{"compound": "hexagonal Co3Mn", "space_group": "P-6m2", "method": "rVV10", "remark": "doubtful; without LO-TO splitting", "highest Γ-point phonon frequency [1/cm]": 284}
{"compound": "rhombohedral Mg3GeZn3O7", "space_group": "R3m", "method": "SevenNet-0 (machine-learned potential)", "remark": "without LO-TO splitting", "highest Γ-point phonon frequency [1/cm]": 582}